Calculated properties

An O atom (bonded to 3 In; to 3 In and 1 Ga without the defect; 3.45 Å from the defect) at an O vacancy (charge 0; the missing O was bonded to 3 In and 1 Ga; nearest metals Ga at 1.8 Å, In at 2.0 Å, In at 2.4 Å, In at 2.5 Å and Ga at 3.5 Å) in amorphous In-Ga-Zn oxide (In:Ga:Zn = 2:1:2) was studied in LAK on r²SCAN geometries (remark: such values missed their lab check; a learned potential made the glass), where its electric quadrupole coupling constant C_Q of the O-17 nucleus equals 3.65 MHz.

Within ωB97M(2)//PBE0-D3(BJ), the gas-phase reaction [GaBr3]2 → 2 GaBr3 is found to have a dissociation enthalpy ΔH at 298 K of 84.2 kJ mol⁻¹.

An H atom (neighbours Ga at 1.55 Å (which has 3 O); nearest O at 2.64 and 2.72 Å) at interstitial H (charge -1; as H on metal; nearest metals Ga at 1.6 Å, Ga at 2.9 Å, Ga at 3.1 Å, In at 3.2 Å and In at 3.2 Å) in amorphous In-Ga-Zn-O (In:Ga:Zn = 1:4:1) was studied in HSE06 on r²SCAN geometries (remark: such values missed their lab check, which had only other elements; a learned potential made the glass; usually not the lowest form at this charge; includes a lasting rearrangement of the glass), where its ²H NMR quadrupolar coupling parameter C_Q equals 0.078 MHz and its quadrupolar asymmetry parameter ηQ equals 0.02.

The reaction RuCpEt(CO)2 → Ru(C5H5)(CO)2* + Et* (opening one of the surface's Si-Si bonds; RuCpEt(CO)2 = dicarbonyl(cyclopentadienyl)(ethyl)ruthenium) on H-capped silicon (100)-(2×1) surface, one H on each atom of the dimers (10 Pa gas pressure, 1.18 nm² cell) was studied in transition-state theory on rev-vdW-DF2//r²SCAN+rVV10 (remark: this method missed its lab check on sticking probabilities; with estimated vibrations), where its log10 of the net turnover frequency in s⁻¹ at 150 °C, neglecting competing reactions equals -19.8, its log10 of the net turnover frequency in s⁻¹ at 250 °C, neglecting competing reactions equals -16.1, its log10 of the net turnover frequency in s⁻¹ at 350 °C, neglecting competing reactions equals -13.5 and its log10 of the net turnover frequency in s⁻¹ at 450 °C, neglecting competing reactions equals -11.6.